| compound | space group | measured | theory | result |
|---|---|---|---|---|
| ThTe2I2 | C2/m | - | r²SCAN+rVV10 | mean Bader basin volume (Th) 22.7 Å³; mean Bader basin volume (Te) 42.3 Å³; mean Bader basin volume (I) 45.4 Å³ |
| cubic ordered Sr₀.₅Ca₀.₅Zn₂ | F4̄3m, No. 216 | - | r2SCAN meta-GGA | volume 20.9 Å³/atom |
| Y2Ru2CP2 | C2/m | - | r2SCAN meta-GGA | plasma frequency 3.48 eV; rms Fermi velocity 3.72 ×10⁵ m/s; resistivity times mean free path 16.6 ×10⁻¹⁶ Ω m²; lowest plasma frequency 2.64 eV; highest plasma frequency 4.08 eV; resistivity times mean free path along best axis 12.7 ×10⁻¹⁶ Ω m² |
| tetragonal PbAgTlF₆ | P4₂nm, No. 102 | - | HSE06 hybrid DFT | theoretical band gap 3.43 eV |
| monoclinic Zn₂Si₂AsP₃ | C2, No. 5 | - | r2SCAN meta-GGA | hole mass (at 23° from the normal to the ab plane) 0.25 m_e; hole mass (along b) 0.45 m_e; hole mass (at 23° from a) 0.83 m_e |
| orthorhombic Zn₅Au₇Ca | Imm2, No. 44 | - | r2SCAN meta-GGA | reflectance (450 nm) 72 %; reflectance (550 nm) 76 %; reflectance (633 nm) 77 %; reflectance (650 nm) 77 % |
| monoclinic WP₄O₁₂ | C2/c, No. 15 | - | r²SCAN+U | volume 13.7 Å³/atom |
| monoclinic ZnPt₂Ni₈ | C2/m, No. 12 | - | r2SCAN meta-GGA | states at the Fermi level 0.91 per eV per atom |
| orthorhombic CrBi₂O₆ | Aea2, No. 41 | CrBi2O6 (phase not stated): band gap 2.05 eV | HSE06 hybrid DFT | theoretical least direct gap 2.72 eV; theoretical band gap with spin-orbit coupling 2.48 eV; theoretical least direct gap with spin-orbit coupling 2.63 eV |
| triclinic C₁₁H₁₁ClN₂Sn | P1̄, No. 2 | - | r²SCAN+rVV10 | gap slope with pressure -50.1 meV/GPa; theoretical gap slope with log volume 0.54 eV; theoretical least direct gap slope with log volume 0.46 eV; hydrostatic bulk modulus 10.8 GPa |
| rhombohedral CuPtBa₆ | R3̄, No. 148 | - | r2SCAN meta-GGA | magnetisation 0.014 T; spin polarisation at Fermi level -8 % |
| monoclinic Sn₂Mg₃Sr | C2/m, No. 12 | - | r2SCAN meta-GGA | permittivity at 633 nm (ε1) 11; permittivity at 633 nm (ε2) 27 |